When InAl$_2$N$_3$ in P3m1, No. 156 (biaxially strained by -4.5% in the (0001) plane) is calculated with LDA, the V/N is 11.0 Å^3/atom.